crystal  symmetry  case  theory  remark  incompressibility [GPa]  measured
cobalt platinum nickel silicide Co2PtNiSi4  Pm, no. 6  -  GFN1-xTB (tight binding)  doubtful: it relaxed to a cell whose proportions differ from the given one's by over 8%  144  -
sulfur (S)  P3121, no. 152  -  PET-OMat-S (machine-learned potential)  -  6  S (Fddd): bulk modulus 7.61 GPa (298 K)
TaS2  P-3m1  on the lattice of HfS2  PBE+D3(BJ)  -  21  -
L12 Pt3In  -  -  DFT-PBE  -  199  -